First-principles data

| formula | space group | method | result |
|---|---|---|---|
| Sr4Fe4O11 | Pnnm | r2SCAN+U | hole effective mass along the c axis 0.85 m₀; m*h,a 1.5 m₀; b-axis hole effective mass 1.8 m₀ |
| MnCuTlSe2 | I-4m2, No. 119 | DFT (r2SCAN) | hole effective mass in the ab plane 0.68 m₀ |
| CuK2Cs3Sb2 | R-3m, No. 166 | r2SCAN+rVV10 | hole effective mass in the ab plane 2.3 m₀; hole effective mass along the c axis 0.99 m₀ |
| TiGdNaO4 | Pbcm, No. 57 | DFT (r2SCAN) | hole effective mass along the c axis 3.8 m₀; b-axis hole effective mass 4.3 m₀ |
| CeCsS2 | R-3m, No. 166 | r2SCAN+rVV10 | hole effective mass in the ab plane 25 m₀ |
| HfFeLi4O6 | C2, No. 5 | r2SCAN+U | hole effective mass at 16° from the c* axis 1.7 m₀; b-axis hole effective mass 1.8 m₀; mh at 16° to [100] 32 m₀ |
| C7H12Li2O11S | P-1, No. 2 | r2SCAN+rVV10 | mh* at 3° from [110] 11 m₀ |
| MnCsI2Cl | P4/mmm, No. 123 | r2SCAN+U+rVV10 | hole effective mass in the ab plane 0.69 m₀; hole effective mass along the c axis 11 m₀ |
| HfTl2Br4Cl2 | C2/m, No. 12 | r2SCAN+rVV10 | hole effective mass along the c axis 0.82 m₀; b-axis hole effective mass 1.0 m₀; hole effective mass along a* 3.4 m₀ |
| Na2CsTeCl | Cmcm, No. 63 | r2SCAN+rVV10 | m*h,a 0.53 m₀; hole effective mass along the c axis 2.7 m₀ |
| FeTa3P6O24 | R3, No. 146 | r2SCAN+U | hole effective mass in the ab plane 17 m₀; hole effective mass along the c axis 5.7 m₀ |
| NpCrIn2O8 | Cmmm, No. 65 | DFT (r2SCAN) | hole effective mass along the c axis 4.5 m₀; m*h,a 4.6 m₀; b-axis hole effective mass 8.2 m₀ |
| Zr2ON2 | P1 | DFT (r2SCAN) | mh* at 19° from [011] 1.0 m₀; hole effective mass at 26° from the c axis 2.1 m₀; mh* at 22° from [110] 3.4 m₀ |
| Sc2Ba3O5I2 | I4/mmm, No. 139 | r2SCAN+rVV10 | hole effective mass in the ab plane 0.99 m₀; hole effective mass along the c axis 12 m₀ |
| SnGeTe2 | R-3m, No. 166 | r2SCAN+rVV10 | hole effective mass in the ab plane 0.027 m₀; hole effective mass along the c axis 0.055 m₀ |
| AuPd2F8 | C2/m, No. 12 | DFT (r2SCAN) | mh at 15° to [100] 1.9 m₀; b-axis hole effective mass 2.5 m₀; hole effective mass at 15° from the c* axis 3.0 m₀ |
| Ga2Zn3CdAg2S8 | P1, No. 1 | DFT (r2SCAN) | hole effective mass at 8° from the normal to the ac plane 0.90 m₀; hole effective mass at 8° from the c axis 1.6 m₀; m* of holes at 6° from the normal to (100) 2.0 m₀ |
| MgMnS2 | R3m | DFT (r2SCAN) | hole effective mass in the ab plane 2.3 m₀; hole effective mass along the c axis 1.3 m₀ |
| Ba2SrP2O8 | R-3m, No. 166 | DFT (r2SCAN) | hole effective mass in the ab plane 4.6 m₀; hole effective mass along the c axis 1.8 m₀ |
| HfMgK2Te4 | P2/m, No. 10 | r2SCAN+rVV10 | b-axis hole effective mass 0.22 m₀; mh at 9° to [100] 1.4 m₀; hole effective mass at 9° from the c* axis 3.7 m₀ |
| Sr2VO(PO4)2 | Cc | r2SCAN+U | effective hole mass mh parallel to [10−1] 2.3 m₀ |
| TlAlPo2 | I4/mcm | r2SCAN+rVV10 | hole effective mass in the ab plane 0.34 m₀; hole effective mass along the c axis 3.9 m₀ |
| GeVF4 | Pmn21 | r2SCAN+U | hole effective mass along the c axis 9.7 m₀; b-axis hole effective mass 13 m₀; m*h,a 46 m₀ |
| UBe2Ba2O6 | R-3m, No. 166 | r2SCAN+U | hole effective mass in the ab plane 5.3 m₀; hole effective mass along the c axis 38 m₀ |
| CdCuIrH6 | C2, No. 5 | DFT (r2SCAN) | m*h,a 0.25 m₀; b-axis hole effective mass 0.86 m₀; hole effective mass perpendicular to the ab plane 12 m₀ |
| HoPr2K3Se6 | C2/m, No. 12 | r2SCAN+rVV10 | m*h,a 0.54 m₀; b-axis hole effective mass 0.54 m₀; hole effective mass perpendicular to the ab plane 2.8 m₀ |
| In2Sr3N4 | C2/c, No. 15 | DFT (r2SCAN) | hole effective mass at 26° from the c axis 0.51 m₀; effective hole mass mh parallel to [101] 1.3 m₀; b-axis hole effective mass 2.4 m₀ |
| AgAsF7 | Pnma, No. 62 | DFT (r2SCAN) | m*h,a 2.7 m₀; b-axis hole effective mass 6.4 m₀ |
| MgSnP2O7 | P-1 | DFT (r2SCAN) | mh* at 5° from [1−11] 1.7 m₀; hole effective mass at 18° from the b axis 2.6 m₀; mh* at 6° from [10−1] 3.1 m₀ |
| BaInSiH | P3m1 | DFT (r2SCAN) | hole effective mass in the ab plane 0.25 m₀; hole effective mass along the c axis 1.3 m₀ |
| beta-GaO2H | - | DFT (r2SCAN) | hole effective mass along the c axis 1.3 m₀; m*h,a 6.0 m₀; b-axis hole effective mass 12 m₀ |
| C7H8ClNO | P21/c, No. 14 | r2SCAN+rVV10 | b-axis hole effective mass 6.3 m₀; hole effective mass at 5° from the c axis 8.9 m₀; m* of holes at 5° from the normal to (100) 16 m₀ |